With r²SCAN+rVV10, we obtain for Pm-3m Sc3InN(100) on I-42m NiSi3P4(100) a shortest nearest-neighbour distance across the interface of 2.48 Å and an interface dipole of -1.77 eV.
With r²SCAN+rVV10 with HSE06 band edges, we obtain for Imma MgB7(001) contacted by P63/mmc Ti(10-11) (remark: this method failed a lab check: a barrier's change between two metals on one substrate) a Schottky barrier to the conduction band of 0.632 eV and a Schottky barrier to the valence band of 1.52 eV.
With r²SCAN+rVV10, we obtain for Pm-3m NdB6(111) on P63/mmc Ru(0001) an interfacial work of separation of 3.40 J/m2, a shortest nearest-neighbour distance across the interface of 2.07 Å and a contact potential difference (CPD) of -0.907 eV.
With r²SCAN+rVV10 with HSE06 band edges, we obtain for Pna21 ZnCl2(010) on Fd-3m Ge(100) a band offset VBM(film) − VBM(substrate) of -3.74 eV and a band offset CBM(film) − CBM(substrate) of 1.16 eV.
Calculations on the Fm-3m Pt(100)/I41/amd In2S3(001) interface with r²SCAN+rVV10 (remark: this method failed a lab check: work of separation) yield an interfacial work of separation of 1.80 J/m2.
Calculations on the I4122 CdAs2(100)/C2/c Y2SiO5(11-1) interface with r²SCAN+rVV10 yield an interfacial work of separation of 0.724 J/m2, a shortest nearest-neighbour distance across the interface of 2.20 Å and an interface dipole of 1.03 eV.
With r²SCAN+rVV10, we obtain for a bilayer with HfSeS on top of MoSi2N4 an E_b of 16.8 meV/Å^2, an interlayer distance d of 3.32 Å and an interface dipole of 0.0942 eV.
Calculations on SrZnO2 (Pnma) with hybrid DFT (HSE06) yield a N_v*K* for holes (HSE06) of 3.7, a minimum effective mass of holes over all directions at the HSE06 level of 0.78 mₑ, a HSE06-calculated hole mass m_h along the highest-mass direction of 33 mₑ, a HSE06 minimum direct VB1–VB2 splitting near the VBM of 0.00 eV, an assured hole Fermi surface complexity factor (HSE06) of 3.4 and an assured hole density-of-states effective mass (HSE06) of 4.22 mₑ.
With r²SCAN+rVV10, we obtain for the Fm-3m NbN(100)/P-1 Ca2V2O7(100) interface (remark: this method failed a lab check: work of separation) an interfacial work of separation of 1.92 J/m2.
Calculations on CoSi2 on CdZnTe2(110) with r²SCAN with HSE06 band edges (remark: this method failed a lab check: a barrier's change between two contacts on one III–V crystal; this method failed a lab check: a barrier's change between two nitrides or other such compounds on Si or Ge) yield a Schottky barrier to the conduction band of 0.469 eV and a Schottky barrier to the valence band of 1.01 eV.
Calculations on the Pm-3m PrHg(110)/P4/mbm Ta3B2(100) interface with r²SCAN+rVV10 yield an interfacial work of separation of 3.20 J/m2, a shortest nearest-neighbour distance across the interface of 2.75 Å and a contact potential difference (CPD) of -0.875 eV.
With DFT (r2SCAN), we obtain for Sr3Cu2Sc2O5S2 (I4/mmm) a ρ of 4.83 g/cm3, an energy relative to competing phases of 46 meV per atom and a crystal binding energy relative to isolated atoms of 5.61 eV atom⁻¹.
Calculations on the Fm-3m Al(111)/Ibam Ba2ZnBi2(010) interface with r²SCAN+rVV10 yield a shortest nearest-neighbour distance across the interface of 2.91 Å and an interface dipole of 1.39 eV.
With r²SCAN+rVV10, we obtain for the C2/m TaAs2(100)/Pm-3m SrTiO3(110) interface (remark: this method failed a lab check: work of separation) an interfacial work of separation of 1.19 J/m2.
With r²SCAN+rVV10 with HSE06 band edges, we obtain for R-3m SrCN2(01-12) on P4mm BaTiO3(110) a band offset VBM(film) − VBM(substrate) of 0.641 eV and a band offset CBM(film) − CBM(substrate) of 1.76 eV.
Calculations on amorphous Nd0.6Al0.4O1.5 on GaN with DFT (r2SCAN) (remark: a learned potential made the glass) yield an insulator density of 5.48 g/cm3 and an insulator ε_∞ of 3.56.
Calculations on the I4/mmm Ba2PbO4(001)/Pm-3m BaZrO3(100) interface, coincidence cell 2 with r²SCAN+rVV10 with HSE06 band edges yield a band offset VBM(film) − VBM(substrate) of -0.340 eV and a band offset CBM(film) − CBM(substrate) of -2.61 eV.
Calculations on GaSe on TeO2 with r²SCAN+rVV10 with HSE06 band edges (remark: this method failed a lab check: barrier for holes) yield a band offset VBM(bottom layer) − VBM(top layer) of -0.297 eV.
With r²SCAN+rVV10, we obtain for the Fm-3m LaH2(110)/P63/mcm Zr5Ge3(10-10) interface, coincidence cell 2 an interfacial work of separation of 2.14 J/m2, a shortest nearest-neighbour distance across the interface of 2.09 Å and a contact potential difference (CPD) of -1.86 eV.
With r²SCAN+rVV10, we obtain for Pm-3m TiRu(100) on P6/mmm YB2(10-11) an interfacial work of separation of 3.99 J/m2, a shortest nearest-neighbour distance across the interface of 2.06 Å and a contact potential difference (CPD) of 0.557 eV.
Calculations on the Ru(11-20)/1L-InSe contact with r²SCAN+rVV10 (remark: the sheet didn't stay whole) yield a rigid work of separation of 4.05 J/m2, a monolayer–substrate separation of 1.62 Å, a contact work function of 4.47 eV and a VL shift on addition of the two-dimensional layer of 0.588 eV.
Calculations on the P-6m2 MoC(10-11)/Pnma Sb2S3(100) interface with r²SCAN+rVV10 (remark: this method failed a lab check: work of separation) yield an interfacial work of separation of 1.74 J/m2.
With r²SCAN+rVV10, we obtain for the I41/amd WB(001)/P41212 TeO2(101) interface (remark: this method failed a lab check: work of separation) an interfacial work of separation of 1.38 J/m2.
With r²SCAN+rVV10 with HSE06 band edges, we obtain for the P-4m2 AlGaAs2(112) [zincblende (110)]/P63/mmc MoS2(0001) interface a band offset VBM(film) − VBM(substrate) of 0.218 eV and a band offset CBM(film) − CBM(substrate) of 0.522 eV.